According to LAK on r2SCAN geometries, an O atom (bonded to 1 In, 1 Ga and 1 Zn; 2.80 Å from the defect) at interstitial H (charge +1; as a hydroxyl; nearest metals Zn at 2.2 Å, Ga at 2.3 Å, In at 2.4 Å, In at 2.6 Å and Zn at 2.7 Å) in amorphous InGaZnO4 (remark: such values missed their lab check; a learned potential made the glass) has a ¹⁷O quadrupole coupling constant (C_Q) of 5.57 MHz.